GGA-PBEsol run on Ba₃SrSi₄N₈ (Cm) finished: effective mass of electrons = 1.00 mₑ
GGA-PBEsol run on Mn3Sn (P63/mmc), (0001) surface, 6.4 Å film finished: magnetization M = 1.48 μ_B/atom
MS2 run on GaAlAs₂(010) surface (Cm), slab thickness = 10.1 Å finished: E_vac − E_VBM = 5.37 eV
r²SCAN run on PbS, (001) film, about 15 Å thick, with Zn for the outermost Pb finished: theoretical bandgap energy = 0.00 eV
r²SCAN run on HfPdSi(001) surface (Pnma), slab thickness = 3.8 Å finished: surface energy γ = 2.35 J/m^2
LDA run on CdHgSeTe(11-20) surface (P3m1), slab thickness = 6.8 Å (remark: doubtful: it includes the strain energy of another functional's geometry) finished: surface energy γ = 0.28 J/m^2
GGA-PBE run on CaMg (R-3m), (11-20) surface, 11.1 Å film finished: surface energy γ = 0.48 J/m^2
r²SCAN run on TiIrO₄ (Cmmm), aluminum incorporated on the iridium sublattice (AlIr), 1 of 4 replaced finished: average DOS within approximately ±0.4 eV of the Fermi level = 0.343 states/eV per atom
LDA run on NiAs-type chromium monotelluride (P6₃/mmc) finished: magnetization M = 1.60 μ_B/atom; vs experiment: saturation moment per atom = 1.2 μB
PET-MAD-S 1.6 (machine-learned potential) run on PbSi₄C₅ (R3m), neutral vacancy on the silicon sublattice (VSi) (site 2 of 4), 30-atom cell, chemical potentials of the pure elements finished: formation enthalpy = 0.63 eV
GGA-PBE run on TiSiC₂(10-10) surface (P6₃mc), slab thickness = 8.3 Å finished: theoretical min. direct gap = 0.565 eV
GGA-PBEsol run on MgCdInGa3O8 (R3m) finished: transverse elastic wave velocity in the polycrystal = 3.185 km s⁻¹, θ_D from elastic constants = 470.0 K
SevenNet-l3i5 (machine-learned potential) run on CaPbGe (F-43m) finished: cell volume per atom = 29.7 Å³/atom
GGA-PBE run on HfVO4 (Cmmm), (010) surface, 10.0 Å film finished: average nearest-neighbor distance ⟨d_NN⟩ = 1.951 angstrom, film thickness (nucleus to nucleus) = 9.004 angstrom, shortest interatomic contact = 1.834 angstrom
GGA-PBEsol run on NbPt2Si3 (Pmc21), neutral Si vacancy (next to 2 Nb, 4 Pt and 2 Si), 24-atom cell finished: average DOS within approximately ±0.4 eV of the Fermi level = 0.423 states/eV per atom
GGA-PBEsol run on Y₂SiGeO₇ (Cm) finished: hole conductivity effective mass (directional harmonic mean) = 2.855 mₑ, Voigt–Reuss–Hill shear modulus = 51.80 GPa, VRH Young's modulus = 137.6 GPa, largest normal-mode wavenumber at the simulation cell's Brillouin-zone center = 1010 cm-1, excess enthalpy over a mechanical mixture of C2/m Y₂Si₂O₇ and C2/m Y₂Ge₂O₇ = 5.290 meV/atom, Poisson's ratio (Hill) = 0.328